First-principles data

At the r2SCAN meta-GGA level, Pd₄Y₃ in R3̄ ([0001] axis strained uniaxially by +4.5%) shows an electronic density of states near the Fermi level (within about 0.4 eV) of 0.499 states/eV per atom, a strain energy of 11.06 meV per atom and an axial stress under uniaxial loading (tensile positive) of 3.692 GPa.